DFT results

When PbO [P63/mmc] is calculated with PET-OMat-S (machine-learned potential) (remark: without LO-TO splitting), the highest-frequency Γ mode without LO–TO splitting is 375 1/cm. We ran DFT-PBEsol on CuMgBa [P4/nmm, #129] (remark: without LO-TO splitting) and found that its highest-frequency Γ mode without LO–TO splitting is 261 1/cm. We ran DFT-PBEsol on AlGa₂LaSb₄ [C2/m, #12] (remark: without LO-TO splitting) and found that its highest-frequency Γ mode without LO–TO splitting is 193 1/cm. When AuSrSb [P6₃/mmc, #194] is calculated with PET-OMat-S (machine-learned potential) (remark: without LO-TO splitting), the highest-frequency Γ mode without LO–TO splitting is 141 1/cm. When TiAl₂MgO₆ [R3, #146] (-2.4% uniaxial strain along [0001]) is calculated with DFT-HSE06 (remark: without LO-TO splitting), the highest-frequency Γ mode without LO–TO splitting is 746 1/cm. When AuSn [P-6m2] (on the lattice of AuAl) is calculated with PET-OMat-S (machine-learned potential) (remark: without LO-TO splitting), the highest-frequency Γ mode without LO–TO splitting is 200 1/cm. When NiZrSi₄ [R3̄m, #166] is calculated with PET-OMat-S (machine-learned potential) (remark: without LO-TO splitting), the highest-frequency Γ mode without LO–TO splitting is 396 1/cm. When CuNa₂As [Cmcm, #63] (-2% uniaxial strain along [001]) is calculated with SevenNet-l3i5 (machine-learned potential) (remark: without LO-TO splitting), the highest-frequency Γ mode without LO–TO splitting is 265 1/cm.